DFT results

When the (110) surface of BaSi₂O₂N₂ (Pbcn) (terminated by SiN over O, from the bulk band edges) is calculated with hybrid DFT (HSE06), the EA is 1.4 eV. We ran DFT (r2SCAN) on the (001) surface of ordered AgBSe₀.₅S₁.₅ (C2) (terminated by S over B, from the bulk band edges) and found that its EA is 3.7 eV. We ran DFT (r2SCAN) on the (10-10) surface of Ge₃N₄ (P31c) (terminated by Ge over Ge and 2 N, from the bulk band edges) and found that its EA is 3.3 eV. When the (112) surface of BiOSe (I4/mmm) (terminated by Bi over Se, from the bulk band edges) is calculated with hybrid DFT (HSE06), the EA is 3.9 eV. We ran DFT (r2SCAN) on the (10-10) surface of hexagonal Li₃P (terminated by half a layer of Li over Li₂P, from the bulk band edges) and found that its EA is 2.0 eV. When the (01-12) surface of Ba₄HfO₆ (R-3c) (terminated by O over 2 Ba, O, O, Ba and O, from the bulk band edges) is calculated with hybrid DFT (HSE06), the EA is -1.1 eV. We ran hybrid DFT (HSE06) on the (10-14) surface of ZrNb₃(PO₄)₆ (R3) (terminated by O over 3 O, from the bulk band edges) and found that its EA is 6.2 eV. When the (010) surface of Cu2V2O7 (Fdd2) (ending in O over CuO, from the bulk band edges) is calculated with hybrid DFT (HSE06), the EA is 4.5 eV. When the (10-2) surface of LaGeS3 (P21/c) (ending in S over La, from the bulk band edges) is calculated with DFT (r2SCAN), the EA is 2.9 eV. We ran DFT (r2SCAN) on the (001) surface of Y₂Zr₈O₁₉ (P-4m2) (terminated by O over Zr, O, O and Zr, from the bulk band edges) and found that its EA is 4.9 eV. When the (010) surface of TlSnPS4 (Pna21) (ending in Tl (out of TlPS) over S, S, PS (out of TlPS), Sn, S, S, Sn, TlPS, S, S, S, S, TlPS and Sn, from the bulk band edges) is calculated with hybrid DFT (HSE06), the EA is 2.9 eV. When the (110) surface of Cu₂ZnSiTeSe₃ (Cm) (terminated by half a layer of Zn over Se, from the bulk band edges) is calculated with hybrid DFT (HSE06), the EA is 4.3 eV. When the (001) surface of Na₂ZrGe₂O₇ (P-1) (terminated by NaO over GeO₂, from the bulk band edges) is calculated with hybrid DFT (HSE06), the EA is 2.3 eV. We ran DFT (r2SCAN) on the (01-12) surface of calcite-type InBO3 (R-3c) (ending in half a plane of BO over O, from the bulk band edges) and found that its EA is 4.8 eV. When the (0001) surface of Sr10(PO4)6S (P-3) (ending in Sr over 3 O, from the bulk band edges) is calculated with hybrid DFT (HSE06), the EA is -0.1 eV. When the (100) surface of SrCaCrF₇ (Pnma) (terminated by F over CaF₄, from the bulk band edges) is calculated with hybrid DFT (HSE06), the EA is 2.1 eV. We ran hybrid DFT (HSE06) on the (11-1) surface of Ca₅(BO₃)₃F (Cm) (terminated by Ca over O, from the bulk band edges) and found that its EA is -0.5 eV. When the (10-1) surface of C5H3ClCuNS (P21/c) (ending in H over SCl, H and C, from the bulk band edges) is calculated with hybrid DFT (HSE06), the EA is 2.9 eV. When the (010) surface of BaAl4S7 (Pmn21) (ending in BaS3 over 2 Al, from the bulk band edges) is calculated with hybrid DFT (HSE06), the EA is 2.7 eV. When the (001) surface of Na₃In(PO₄)₂ (C2/m) (terminated by half a layer of Na over O, from the bulk band edges) is calculated with DFT (r2SCAN), the EA is 1.5 eV. We ran hybrid DFT (HSE06) on the (111) surface of α-Ca(BH₄)₂ (Fddd) (terminated by half a layer of H over H, from the bulk band edges) and found that its EA is 2.1 eV. When the (100) surface of rock-salt ScN (Fm-3m) (ending in ScN over ScN, from the bulk band edges) is calculated with DFT (r2SCAN), the EA is 3.4 eV. When the (101) surface of CaLa₂O₄ (Pnma) (terminated by LaO over Ca, from the bulk band edges) is calculated with hybrid DFT (HSE06), the EA is 0.8 eV. When the (010) surface of K₂S₃ (Cmc2₁) (terminated by S over 2 S, from the bulk band edges) is calculated with r²SCAN+rVV10, the EA is 3.3 eV. When the (001) surface of Ba(AsF₆)(BF₄) (Pnma) (terminated by half a layer of F over 2 F, As, half a layer of F and 2 F, from the bulk band edges) is calculated with hybrid DFT (HSE06), the EA is 3.1 eV. When the (10-10) surface of Hf2(CN2)N2 (P-3m1) (ending in half a plane of CN2 over HfN, from the bulk band edges) is calculated with DFT (r2SCAN), the EA is 2.5 eV. When the (001) surface of double perovskite Ca₂CoTeO₆ (terminated by 2 O over CoTe, from the bulk band edges) is calculated with r²SCAN+U, the EA is 3.4 eV. We ran DFT (r2SCAN) on the (100) surface of LaAsS₃ (Pna2₁) (terminated by S over S, from the bulk band edges) and found that its EA is 4.2 eV. When the (010) surface of BiTe2Br4 (P-1) (ending in Br over BiBr, from the bulk band edges) is calculated with r²SCAN+rVV10, the EA is 5.7 eV. We ran r²SCAN+U on the (100) surface of AlVO₃ (P-1) (terminated by O over O and AlV, from the bulk band edges) and found that its EA is 3.5 eV. When the (102) surface of chalcopyrite AgGaSe2 (I-42d) (ending in Se over Ag2Ga2Se2, from the bulk band edges) is calculated with r²SCAN+rVV10, the EA is 4.8 eV. When the (10-12) surface of SrZnNiF6 (P-31c) (ending in 2 F over 2 F and ZnNi, from the bulk band edges) is calculated with r²SCAN+U, the EA is 2.5 eV.